DFT results

AlN, defect pair of a B atom occupying an Al lattice site and a missing Al atom (B$_{Al}$–v$_{Al}$), charge -1, spin 1, about C1 symmetry, nucleus: Al with 4 N at 1.87 to 1.93 Å, 4.72 Å from the atom with the most spin
functional: DD-PBE0 on HSE06 geometries
²⁷Al nuclear quadrupole coupling constant (NQCC): 6.29 MHz
atomic spin population (Voronoi partitioning): -0.002 electrons

alpha-Al2O3 (space group R-3c), interstitial Ru, charge -1, spin 1/2, about C1 symmetry, nucleus: Al with 4 O at 1.78 to 2.00 Å and 1 Ru at 2.28 Å, 2.28 Å from the atom with the most spin
functional: r2SCAN on HSE06 geometries
remark: this charge is never the stable one
²⁷Al nuclear quadrupole coupling constant (NQCC): -10.6 MHz
atomic spin population (Voronoi partitioning): -0.010 electrons